First-principles data

[r2SCAN molecular dynamics] silicon (100) (clean p(2×2) buckled-dimer starting surface, added fluorine coverage 13.5 nm⁻²), one impact of a neutral 25 eV Xe atom, incident along the normal, aimed at a point 0.1 Å from the highest Si atom, on a line that passes 1.30 Å from F 0.8 Å above the top and 1.50 Å from F 0.6 Å above the top, slab at 0 K, at the moment of the greatest force on the projectile (remark: the slab is thin for this impact; one trajectory, not a mean): depth of the projectile relative to the highest host atom (positive below, negative above) = -1.75 Å
[r2SCAN molecular dynamics] Si0.5Ge0.5(100)-(2×1), with one Cl on each dimer atom, one impact of a neutral 50 eV Ar atom, incident along the normal, on a line that passes 1.58 Å from Cl 1.9 Å above the top and 1.82 Å from Si 2.5 Å below the top, slab at 0 K, depths below the host's highest atom, negative above it (remark: the slab is thin for this impact; one trajectory, not a mean): projectile depth at 27.4 fs = -1.34 Å, projectile depth at 32.1 fs = -0.70 Å, projectile depth at 61.1 fs = 2.83 Å, projectile depth at 168.6 fs = 2.62 Å, projectile depth at 336.6 fs = 5.53 Å, projectile depth at 543.6 fs = 4.52 Å